DFT results

crystal & space group & system & theory & remark & result & experiment \\
\hline
InAl4Sb3As2 & R3m & - & r2SCAN+SOC & - & mean electron mass 0.13 m_e & - \\
silicon(IV) selenide & P3̄m1 & - & r2SCAN+D3(BJ) & - & lattice constant a 3.478 Å; lattice constant c 6.155 Å; density 4.791 g/cm³; mean distance to the nearest neighbour 2.459 Å; mean distance from Se to its 3 nearest neighbours 2.459 Å & SiSe2 (phase not stated): density 3.665 g/cm³ \\
Sc₃Bi₂S & Immm & - & optB88-vdW & doubtful: it includes the strain energy of another functional's geometry & energy of formation -1.10 eV/atom & - \\
RbMgP₃O₆ & R3 & - & MACE-MPA-0 (machine-learned potential) & - & elastic constant C44 15.97 GPa; Poisson's ratio (Hill average) 0.341; longitudinal speed of sound in a polycrystal 3.965 km/s; transverse speed of sound in a polycrystal 1.949 km/s; elastic Debye temperature 252.6 K & - \\
LiH₄WNS₄ & I4̄ & - & HSE06+D3 & - & lowest optical phonon at the zone centre (negative if imaginary) -178.6 cm⁻¹ & - \\
antiperovskite Co₃InN & - & - & HSE06 & - & net moment 0.64 μB/atom & - \\
Mg2TaAlB8 & P6/mmm & - & PBEsol & - & bulk modulus 191 GPa & - \\
Ga₂Al₂B₂Sb₃P₃ & C2 & - & HSE06 & - & calculated band gap 1.01 eV & - \\
ScZrNiZn & P4mm & - & PBEsol+DMFT & - & largest lasting moment of a d shell in the paramagnet 0.075 μB; largest instantaneous moment of a d shell 1.036 μB; mass enhancement of the quasiparticles 1.091 & - \\
CrPt & P4/mmm & - & r2SCAN-L & not the ground state & calculated band gap 0.00 eV & - \\
BaSrAgBi & F-43m & +3% biaxial strain in the (111) plane & HSE06 & without LO-TO splitting & top optical phonon 99 cm-1 & - \\
Ag₅Cu & Pmmm & - & PBEsol & - & lowest optical phonon at the zone centre (negative if imaginary) 51.38 cm⁻¹; electron-phonon coupling constant λ 0.142; electrons' mean free path at 300 K 42.20 nm & - \\
YNbSi & P4/nmm & - & PBEsol+DMFT & - & largest lasting moment of a d shell in the paramagnet 0.073 μB; largest instantaneous moment of a d shell 1.724 μB; mass enhancement of the quasiparticles 1.030 & - \\
SnBr2I2 & C2/c & - & HSE06+D3(BJ) & - & lowest optical phonon at the zone centre (negative if imaginary) 21.12 cm⁻¹ & - \\
In₂Ga₂BAs₅ & I4̄m2 & ε = +4.5% along [110], all other strain components zero & GAM & - & energy relative to the unstrained cell 12.47 meV/atom; uniaxial stress, positive in tension 3.665 GPa & - \\
BeHg₄S₄Se & R3m & - & r²SCAN & - & energy of formation -0.32 eV/atom & - \\
rutile stannic oxide & P4₂/mnm & under biaxial strain of -3.6% in the (100) plane, other dimensions fixed & HSE06 & - & lowest optical phonon at the zone centre (negative if imaginary) 112.6 cm⁻¹ & - \\
SnPbSi2O8 & Cmmm & - & optB88-vdW & - & volume 10.6 Å³/atom & - \\
PdNiF₆ & R3̄ & shear strain of +1.5% between the [0001] and [112̄0] directions & PBEsol+DMFT & - & largest lasting moment of a d shell in the paramagnet 1.907 μB; largest instantaneous moment of a d shell 1.934 μB & - \\
Zn₅SnSi & P4/mmm & constrained to the Pd₅SnSi lattice & HSE06 & - & density of states within about 0.2 eV of the Fermi level 0.256 states/eV per atom & - \\
Zr2Nb2CoIrSi4 & C222 & - & PBEsol & - & density of states within about 0.2 eV of the Fermi level 0.885 states/eV per atom; spin polarisation near the Fermi level -9.63 %; shear modulus (Hill average) 46.08 GPa; Young's modulus (Hill average) 127.2 GPa; largest spin moment on one atom 0.749 μB; Poisson's ratio (Hill average) 0.380 & - \\
CaSr2Br6 & R-3m & - & rVV10 & - & energy of formation -2.37 eV/atom & - \\
Ti₃S₂Se₂Te₂ & P3m1 & - & r2SCAN+D3(BJ) & - & calculated band gap 0.00 eV & - \\
BeCu₂GeTe₄ & I4̄2m & constrained to the BeCu₂SiTe₄ lattice & PBEsol & without LO-TO splitting & top optical phonon 489 cm-1 & - \\